DFT results

Q: What does DFT-r2SCAN give for MgHgTe2 (P-4m2) (+0.5% biaxial strain in the (001) plane)?
A: The lowest zone-centre optic mode frequency (negative when imaginary) is 31.63 cm^-1.